Computed values

Task: estimate the HSE06 ΔSCF on r2SCAN geometries result for a Zn atom (neighbours O at 1.84, 1.95, 2.06 and 2.15 Å; nearest metal Zn at 2.70 Å) in amorphous InGaZnO4 of low density (5.53 g/cm³) (defect-free, quenched sample 3) (remark: not checked against measurements; a learned potential made the glass).
Answer: core-level Zn 2p binding-energy shift (relative to its element's mean in the defect-free film) 0.18 eV